First-principles data

Calculations on hcp rhenium in P63/mmc, no. 194 (+2.4% biaxial strain in (0001), no Poisson relaxation) with r²SCAN (remark: without LO-TO splitting) yield a top zone-centre optical mode of 100 cm⁻¹.